DFT results

MnAu2 in I4/mmm, +2.4% biaxial strain in the (001) plane by DFT-PBEsol → electronic DOS in a window of about ±0.2 eV centered on the Fermi energy 0.339 states/eV per atom, average Fermi velocity 7.638 10⁵ m/s, electron spin polarization in an energy window around EF -6.59 %, maximum local spin moment 3.717 μB, energy relative to the unstrained structure 8.047 meV per atom, average in-plane normal stress (+ tensile, − compressive) 3.586 GPa; vs experiment: unstrained MnAu2 (tetragonal, I4/mmm): ordered moment = 3.04 μB (for Mn, 290 K)
KCoO2 in Cmme, no. 67, biaxially strained by -2% in the (110) plane by DFT-PBEsol → lattice constant a 5.198 Å, b-axis lattice constant 5.358 Å, cell length c 7.730 Å, volumetric mass density 4.012 g cm⁻³, average nearest-neighbour interatomic distance 2.016 Å, min. Co–1NN distance 1.732 Å; vs experiment: unstrained KCoO2 (tetragonal, P4/nmm): density = 3.65 g/cm³ (powder, directly measured, not X-ray density)
Fe3Co2Ni in P4/mmm, no. 123, biaxially strained by -1.2% in the (001) plane by AM05 → electronic DOS in a window of about ±0.2 eV centered on the Fermi energy 1.103 states/eV per atom, electron spin polarization in an energy window around EF -76.28 %, maximum local spin moment 2.669 μB, energy relative to the unstrained structure 1.161 meV per atom, average in-plane normal stress (+ tensile, − compressive) -1.225 GPa
Nb4AlTe8 in F-43m, no. 216, biaxially strained by +3% in the (111) plane by DFT-r2SCAN → electronic DOS in a window of about ±0.4 eV centered on the Fermi energy 0.484 states/eV per atom